## Me-amd* + SiI$_{3}$* formation from SiI$_{3}$N(C(CH$_{3}$)(NCH$_{3}$))(CH$_{3}$)* on (110)-oriented, Co/Si-terminated CoSi$_{2}$, Me-amd: N,N'-dimethylacetamidinate
harmonic transition-state theory on optB88-vdW//rev-vdW-DF2 results
remark: the same calculation in rev-vdW-DF2 missed its lab check on barriers; a lower, chelated state may have been missed; the saddle is mainly another motion than the bond's breaking; further bonds break past the saddle
log10 of the forward rate constant in s⁻¹ at 200 °C: 9.6
log10 of the forward rate constant in s⁻¹ at 300 °C: 10.3
log10 of the forward rate constant in s⁻¹ at 400 °C: 10.7

## H abstraction from adsorbed Mo((CH$_{3}$)$_{3}$CN)2(N(CH$_{3}$)$_{2}$)2, giving Mo(CH$_{3}$C(CH$_{2}$)(CH$_{3}$)N)((CH$_{3}$)$_{3}$CN)(N(CH$_{3}$)$_{2}$)2* and H*, on Mo(110) at a CO precoverage of 4.6 nm⁻², A = 1.75 nm²
harmonic transition-state theory on rev-vdW-DF2 results
remark: this method missed its lab check on clean surfaces' barriers; may be too fast, as any rise to the separated fragments isn't counted
log10 of the forward rate constant in s⁻¹ at 200 °C: 6.9
log10 of the forward rate constant in s⁻¹ at 300 °C: 7.9
log10 of the forward rate constant in s⁻¹ at 400 °C: 8.7

## reaction Ru(cymene)(chd)* → Ru(cymene)* + chd* on Ru(0001) precovered with 10.1 H per nm², 1.59 nm² cell, chd: 1,3-cyclohexadiene, cymene: p-cymene
harmonic transition-state theory on rev-vdW-DF2 results
remark: this method missed its lab check on clean surfaces' barriers; the layer rearranges into a higher form than its reference, and a lower one may exist; the search may have missed a lower arrangement of the layer; the path may rise further; only an estimate, as no saddle converged; may be too fast, as any rise to the separated fragments isn't counted
log10 of the forward rate constant in s⁻¹ at 200 °C: 1.8
log10 of the forward rate constant in s⁻¹ at 300 °C: 3.8
log10 of the forward rate constant in s⁻¹ at 400 °C: 5.2

## elementary step HfH(NH$_{2}$)Cl* → Hf(NH$_{2}$)Cl* + H* at the Hf/N-terminated (100) surface of HfN
harmonic transition-state theory on r²SCAN+rVV10//rev-vdW-DF2 results
remark: the same calculation in rev-vdW-DF2 missed its lab check on barriers
log10 of the forward rate constant in s⁻¹ at 200 °C: 5.9
log10 of the forward rate constant in s⁻¹ at 300 °C: 7.2
log10 of the forward rate constant in s⁻¹ at 400 °C: 8.1
log10 of the site-normalized backward rate constant in s⁻¹ at unit coverages, 300 °C: 9.2

## reaction Al(dmap)Cl2* → AlCl2* + dmap* on Al/Cu-terminated θ-CuAl2(101), dmap: 1-dimethylamino-2-propoxide
harmonic transition-state theory on optB88-vdW//rev-vdW-DF2 results
remark: the same calculation in rev-vdW-DF2 missed its lab check on barriers
log10 of the forward rate constant in s⁻¹ at 200 °C: -0.9
log10 of the forward rate constant in s⁻¹ at 300 °C: 1.7
log10 of the forward rate constant in s⁻¹ at 400 °C: 3.5
log10 of the site-normalized backward rate constant in s⁻¹ at unit coverages, 300 °C: 6.0
reactive sticking coefficient at 300 °C (log10): -1.3

## splitting of surface-bound Si$_{3}$H$_{8}$ into adsorbed SiH$_{3}$SiHSiH$_{3}$ and one hydrogen adatom on the silicon-terminated (112) face of tetragonal MoSi$_{2}$ precovered with 8.1 chlorine atoms per square nanometer, A = 1.24 nm²
harmonic transition-state theory on RPBE//rev-vdW-DF2 results
remark: the surface itself rearranges; the layer has a lower arrangement that the search missed; the layer rearranges into a higher form than its reference, and a lower one may exist; may include a further rebuilding of the surface; the reactant is unbound in this method, so this means little
log10 of the forward rate constant in s⁻¹ at 200 °C: -14.6
log10 of the forward rate constant in s⁻¹ at 300 °C: -10.0
log10 of the forward rate constant in s⁻¹ at 400 °C: -6.7

## elementary step CH$_{2}$* → CH* + H* at the Si/Ti-terminated (0001) surface of Ti$_{5}$Si$_{3}$
harmonic transition-state theory on optB88-vdW//rev-vdW-DF2 results
remark: the same calculation in rev-vdW-DF2 missed its lab check on barriers; the program warned about an electronic state
log10 of the forward rate constant in s⁻¹ at 200 °C: 7.8
log10 of the forward rate constant in s⁻¹ at 300 °C: 8.7
log10 of the forward rate constant in s⁻¹ at 400 °C: 9.3
log10 of the site-normalized backward rate constant in s⁻¹ at unit coverages, 300 °C: -0.6

## HfBr$_{4}$* + SiI$_{3}$* → HfBr$_{3}$* + SiBrI$_{3}$* on Si-terminated HfSi(210), indexed in the b < c < a setting
harmonic transition-state theory on RPBE//rev-vdW-DF2 results
remark: an adsorbate has partly split; close to its periodic image, so may depend on the cell's size; only an estimate, as no saddle converged; a reactant or product has no intact minimum
log10 of the forward reaction rate per site in s⁻¹ at unit coverages and 200 °C: 2.4
log10 of the forward reaction rate per site in s⁻¹ at unit coverages and 300 °C: 4.2
log10 of the forward reaction rate per site in s⁻¹ at unit coverages and 400 °C: 5.5